Simulation summary

At the rMS-RPBEl level, the CuNiTa(11$\bar{2}$0) surface (space group P$\bar{6}$m2) (10.3 Å thin film) shows a work function of 4.6 eV.